BEEF-vdW run on triclinic AlZnAgSe3 (P1) finished: mean atomic volume = 25.3 A^3/atom
r²SCAN run on monoclinic Sn2Pd3Au2 (C2/m) finished: mean atomic volume = 17.5 A^3/atom
PBEsol run on InAsP2Se6 (P21) finished: mean atomic volume = 25.0 A^3/atom
HSE06 run on monoclinic Zr4Hf4C4N (C2/m) finished: mean atomic volume = 15.3 A^3/atom
MACE-MPA-0 (machine-learned potential) run on cubic AlFeMnMo (F-43m) finished: mean atomic volume = 12.7 A^3/atom
HSE06 run on rhombohedral MnPbAg2Cl6 (R-3) finished: mean atomic volume = 26.7 A^3/atom
HSE06 run on orthorhombic MoVSi2Ge2 (Aem2) finished: mean atomic volume = 13.7 A^3/atom
r²SCAN run on Cu2SiSe3 (Imm2) finished: mean atomic volume = 20.7 A^3/atom